According to r2SCAN with spin–orbit coupling, electrons as charge carriers in orthorhombic Y₂W₃O₁₂ has a largest ratio of power factor to scattering time at 600 K of 9.3 ×10¹⁰ W/(m K² s) and a largest ratio of power factor to scattering time at 900 K of 9.4 ×10¹⁰ W/(m K² s).

According to HSE06 with spin–orbit coupling, p-type transport in Cd₂OS (I4̄2d, #122) has a largest ratio of power factor to scattering time at 300 K of 8.8 ×10¹⁰ W/(m K² s), a largest ratio of power factor to scattering time at 600 K of 30 ×10¹⁰ W/(m K² s) and a largest ratio of power factor to scattering time at 900 K of 48 ×10¹⁰ W/(m K² s).

According to r2SCAN with spin–orbit coupling, p-type transport in Bi₈Te₉ (bismuth telluride) (R3̄m, #166) (remark: The undoped crystal's own electrons and holes change the coefficient by 10 μV/K or more up to 10²⁰ per cm³ at 300 K, up to 10²⁰ at 600 K and up to 10²⁰ at 900 K, and the second set's often at heavier doping and lower temperature too. Those values, of which some even have their sign reversed, hang on the overlap, and on giving electrons and holes the same relaxation time. r2SCAN can close a real gap. HSE06 gives these bands no gap) has a largest ratio of power factor to scattering time at 300 K of 1.3 ×10¹⁰ W/(m K² s) and a largest ratio of power factor to scattering time at 600 K of 2.5 ×10¹⁰ W/(m K² s).

According to HSE06 with spin–orbit coupling, holes in MgZr4O9 (C2/m) (remark: The holes are so heavy that they may hop rather than move in bands, which the calculation assumes) has a largest ratio of power factor to scattering time at 900 K of 4.9 ×10¹⁰ W/(m K² s).

At the r2SCAN with spin–orbit coupling level, electrons as charge carriers in Na₆Ge₂S₇ (C2/c, #15) shows a largest ratio of power factor to scattering time at 600 K of 5.0 ×10¹⁰ W/(m K² s) and a largest ratio of power factor to scattering time at 900 K of 6.3 ×10¹⁰ W/(m K² s).

At the HSE06 with spin–orbit coupling level, p-type transport in Ga₂TeSe₄ (I4/m, #87) shows a largest ratio of power factor to scattering time at 300 K of 17 ×10¹⁰ W/(m K² s), a largest ratio of power factor to scattering time at 600 K of 45 ×10¹⁰ W/(m K² s) and a largest ratio of power factor to scattering time at 900 K of 61 ×10¹⁰ W/(m K² s).

According to r2SCAN with spin–orbit coupling, holes in Zr3N4 (Pnma) has a peak thermoelectric power factor per relaxation time at 600 K for a thermopower magnitude of 100 μV/K or more of 13 ×10¹⁰ W/(m K² s).

According to r2SCAN with spin–orbit coupling, p-type transport in SbTe (P3̄m1, #164) (remark: The undoped crystal's own electrons and holes change the coefficient by 10 μV/K or more up to 10¹⁹ per cm³ at 300 K, up to 10²⁰ at 600 K and up to 10²⁰ at 900 K, and the second set's often at heavier doping and lower temperature too. Those values hang on the overlap, and on giving electrons and holes the same relaxation time. r2SCAN can close a real gap. HSE06 gives these bands no gap) has a largest ratio of power factor to scattering time at 300 K of 5.5 ×10¹⁰ W/(m K² s) and a largest ratio of power factor to scattering time at 600 K of 9.1 ×10¹⁰ W/(m K² s).

According to r2SCAN with spin–orbit coupling, p-type transport in BaSrGe (barium strontium germanide) (Pnma, #62) (remark: The undoped crystal's own electrons and holes change the coefficient by 10 μV/K or more up to 10¹⁸ per cm³ at 300 K, up to 10¹⁹ at 600 K and up to 10²⁰ at 900 K, and the second set's often at heavier doping and lower temperature too. Those values, of which some even have their sign reversed, hang on the gap, and on giving electrons and holes the same relaxation time. r2SCAN usually makes a gap too narrow. HSE06 gives these bands a gap of 0.36 eV) has a largest ratio of power factor to scattering time at 900 K of 16 ×10¹⁰ W/(m K² s).

At the HSE06 with spin–orbit coupling level, holes in La2Cu2O2TeSe (P4mm) shows a peak thermoelectric power factor per relaxation time at 300 K for a thermopower magnitude of 100 μV/K or more of 4.4 ×10¹⁰ W/(m K² s).

According to r2SCAN with spin–orbit coupling, p-type transport in AgCu₃In₄Te₈ (silver copper indium telluride) (P1, #1) (remark: The undoped crystal's own electrons and holes change the coefficient by 10 μV/K or more up to 10¹⁸ per cm³ at 600 K and up to 10¹⁹ at 900 K, and the second set's often at heavier doping and lower temperature too. Those values, of which some even have their sign reversed, hang on the gap, and on giving electrons and holes the same relaxation time. r2SCAN usually makes a gap too narrow. HSE06 gives these bands a gap of 0.75 eV) has a largest ratio of power factor to scattering time at 900 K of 27 ×10¹⁰ W/(m K² s).

According to r2SCAN with spin–orbit coupling, holes in CsPdCl3 (Ibam) (remark: The undoped crystal's own electrons and holes change the coefficient by 10 μV/K or more up to 10¹⁸ per cm³ at 900 K, and the second set's often at heavier doping and lower temperature too. Those values hang on the gap, and on giving electrons and holes the same relaxation time. r2SCAN usually makes a gap too narrow. HSE06 gives these bands a gap of 3.05 eV; The holes are so heavy that they may hop rather than move in bands, which the calculation assumes) has a largest ratio of power factor to scattering time at 300 K of 2.6 ×10¹⁰ W/(m K² s), a largest ratio of power factor to scattering time at 600 K of 2.7 ×10¹⁰ W/(m K² s) and a largest ratio of power factor to scattering time at 900 K of 2.9 ×10¹⁰ W/(m K² s).

According to HSE06 with spin–orbit coupling, holes in SrLa2WO7 (P21/c) (remark: The holes are so heavy that they may hop rather than move in bands, which the calculation assumes) has a largest ratio of power factor to scattering time at 300 K of 7.8 ×10¹⁰ W/(m K² s), a largest ratio of power factor to scattering time at 600 K of 9.5 ×10¹⁰ W/(m K² s) and a largest ratio of power factor to scattering time at 900 K of 9.7 ×10¹⁰ W/(m K² s).

At the HSE06 with spin–orbit coupling level, p-type transport in SiAs₄Te₇ (P3̄m1, #164) shows a largest ratio of power factor to scattering time at 300 K of 30 ×10¹⁰ W/(m K² s) and a largest ratio of power factor to scattering time at 600 K of 34 ×10¹⁰ W/(m K² s).

According to HSE06 with spin–orbit coupling, electrons in CaSc2S4 (Pnma) has a peak thermoelectric power factor per relaxation time at 300 K for a thermopower magnitude of 100 μV/K or more of 4.2 ×10¹⁰ W/(m K² s).

According to r2SCAN with spin–orbit coupling, holes in AgSbTeO6 (P-31c) (remark: The undoped crystal's own electrons and holes change the coefficient by 10 μV/K or more up to 10¹⁸ per cm³ at 600 K and up to 10²⁰ at 900 K, and the second set's often at heavier doping and lower temperature too. Those values, of which some even have their sign reversed, hang on the gap, and on giving electrons and holes the same relaxation time. r2SCAN usually makes a gap too narrow. HSE06 gives these bands a gap of 1.85 eV) has a largest ratio of power factor to scattering time at 600 K of 56 ×10¹⁰ W/(m K² s).